pseudomorphic Ta/Rh(110), 1 monolayer by r2SCAN+rVV10 (remark: the slab's magnetism may be an artefact) => WF 4.07 eV, nearest-neighbor distance from the first layer to substrate Rh 2.63 Å, QTAIM (Bader) charge per atom of the first layer 0.89 e, size of the outermost atomic layer's Hirshfeld spin moment, per atom 0.67 Bohr magnetons, Ed − EF of the surface layer 0.53 eV
amorphous-phase InGaZnO4, O atom (bonded to 2 Ga and 1 Zn; 3.94 Å from the defect) at an O vacancy holding two H (charge +2; as one H on metal and a hydroxyl; the missing O was bonded to 3 In and 1 Zn; nearest metals In at 1.8 Å, Zn at 2.0 Å, In at 2.4 Å, In at 2.6 Å and Ga at 3.5 Å) by r2SCAN (remark: not checked against measurements; a learned potential made the glass; includes a lasting rearrangement of the glass; without the cell's charged background, about 0.2 eV higher per unit of positive charge; with the core hole its sign may differ) => O 1s XPS binding energy shift (initial-state approximation) referenced to the mean of all O sites in the defect-free film -0.10 eV, defect-induced initial-state shift in the O 1s binding energy of the same atom -0.06 eV
NbPSe in Immm, r2SCAN structure, axes a < b < c by r2SCAN+SOC + Boltzmann transport with a constant mean free path (remark: the same calculation in r2SCAN missed its lab check; so anisotropic that a polycrystal's value can lie far from the mean) => Hall carrier concentration nH at 295 K (from the magnitude of the mean RH) 1.48 ×10²² cm⁻³, ratio of Hall mobility to mean free path (in nm) at 295 K 1.74 cm²/Vs
HfZrO4 in Pc, Pt at the Hf position, net spin 1 μB at charge +1 and 0 μB at charge 0 by r2SCAN (remark: the host also self-traps holes; from an extrapolated curve; such barriers missed their lab check, and real ones can be far lower) => Eb,p (classical, CC diagram, q = 0 before capture) 0.02 eV, activation barrier for capture of a hole at charge 0, Marcus model 0.03 eV